Q: What does RPBE on rescaled r²SCAN geometries give for Br at a vacancy trap on the Al sublattice of AlN2Ti (I41/amd) (Br, neighbour shell 6 N/3 Ti/1 Al, one Ti sitting on an Al site instead of its own) (remark: not checked against measurements; the small cell strains the interstitial, raising its energy; the lone vacancy reconstructs, with one Ti atom moved from its own site to a site of Al)?
A: The interstitial Br–vacancy binding energy without zero-point correction (positive = attractive) is 1.92 eV and the Br–vacancy binding energy (relative to interstitial Br, positive for attraction, with r2SCAN ZPE correction) is 1.92 eV.

Task: estimate the r2SCAN meta-GGA result for Br at a vacancy trap on the Si sublattice of RuSi (Pm-3m) (Br with 8 Ru and 6 Si neighbors) (remark: not checked against measurements; the small cell strains the interstitial, raising its energy).
Answer: interstitial Br–vacancy binding energy without zero-point correction (positive = attractive) 5.77 eV and Eb of interstitial Br to the vacancy (with ZPE, Eb > 0 for attraction) 5.78 eV